Calculated properties

When one impact of a neutral 15 eV Ar atom on initially bare W(110) after adding 14.2 O per nm² (incident along the normal, aimed at a point 0.1 Å from the highest atom, which is O, on a line that passes 0.11 Å from O 1.2 Å above the top and 1.60 Å from W at the top, slab at 0 K, at the moment of the greatest force on the projectile) is calculated with r2SCAN molecular dynamics (remark: one trajectory, not a mean), the force on the projectile is 17.8 eV/Å, the distance from the projectile to the nearest O atom is 1.70 Å, the depth of the projectile (below the host's highest atom, negative above it) is -2.48 Å and the kinetic energy of the projectile is 4.24 eV.
When one impact of a neutral 50 eV Ar atom on hydroxylated α-Al2O3(0001) with 15.3 bridging OH per nm² (incident along the normal, on a line that passes 1.44 Å from H 0.8 Å above the top and 0.95 Å from O at the top, slab at 0 K, at the moment of the greatest force on the projectile) is calculated with r2SCAN molecular dynamics (remark: one trajectory, not a mean), the force on the projectile is 28.3 eV/Å, the distance from the projectile to the nearest O atom is 1.57 Å and the depth of the projectile (below the host's highest atom, negative above it) is -0.89 Å.
We ran r2SCAN molecular dynamics on one impact of a neutral 50 eV Ar atom on p(2×2) asymmetric-dimer model of clean Si(100) (incident at 55° from the normal, on a line that passes 1.52 Å from Si 0.7 Å below the top and 1.34 Å from Si 1.4 Å below the top, slab at 0 K, at the moment of the greatest force on the projectile) (remark: one trajectory, not a mean) and found that its force on the projectile is 59.8 eV/Å, its distance from the projectile to the nearest Si atom is 1.42 Å, its depth of the projectile (below the host's highest atom, negative above it) is -0.09 Å and its kinetic energy of the projectile is 15.88 eV.
We ran r2SCAN molecular dynamics on one impact of a neutral 25 eV F atom on free-standing SLG (incident along the normal, on a line that passes 1.10 Å from C at the top and 1.11 Å from C at the top, slab at 0 K, at the moment of the greatest force on the projectile) (remark: one trajectory, not a mean) and found that its force on the projectile is 25.3 eV/Å, its distance from the projectile to the nearest C atom is 1.33 Å, its depth of the projectile (below the host's highest atom, negative above it) is -0.62 Å and its kinetic energy of the projectile is 9.91 eV.